DFT results

| Formula | System | Method | Remark | Calculated thin-slab band gap with surface states for the starting surface [eV] | Energy of the slab's highest occupied state with respect to vacuum prior to reaction [eV] | Slab LUMO energy relative to vacuum before the reaction step [eV] | Calculated band gap of the thin slab after the reaction step (surface states included, any gas-phase product removed) [eV] | Position of the slab's highest filled level on the vacuum scale following the reaction and release of any volatile product [eV] | Energy of the slab's lowest unoccupied state relative to the vacuum level after reaction and removal of any gas-phase product [eV] |
|---|---|---|---|---|---|---|---|---|---|
| α-cristobalite SiO2(101) with 4.9 single silanols per nm² | reaction Mg-O-H* + SiCl4 → Mg-O-SiCl3* + HCl (next cycle's ligand exchange; following O-H* + MgCp2 → O-Mg(C5H5)* + CpH and then O-Mg(C5H5)* + H2O → O-Mg(OH)* + CpH; the grafted Mg is bonded to two O and one OH of the surface), 1.63 nm² cell | HSE06-D3(BJ)//r²SCAN+rVV10 | the starting surface has a lower form | 6.67 | -8.13 | -1.46 | 6.88 | -8.46 | -1.58 |